Computed values

DFT-PBEsol predicts that RaSb2O6 (space group P-31m, #162) (+3% biaxial (0001) strain at constant perpendicular cell length) has an E(ε) − E(0) of 24.35 meV atom⁻¹ and an average in-plane stress (tensile positive) of 7.783 GPa. DFT-PBEsol gives SnTe2 (space group Pnnm) a calculated band gap of 0.00 eV.